{"formula": "tetragonal GaSc₃N₄", "sg": "I4/mmm", "case": "at p = 10 GPa", "xc": "DFT (PBEsol)", "lowest optical-branch frequency at the BZ center (negative for an imaginary mode) [cm⁻¹]": 145.3}
{"formula": "Nb2VCuAu", "sg": "I4mm", "xc": "r2SCAN meta-GGA", "mean density of states in a window of roughly ±0.4 eV centred on EF [states/eV per atom]": 0.665, "mixing energy relative to Nb₂VAu₂ and Nb₂VCu₂ in the I4/mmm structure [meV per atom]": -19.75}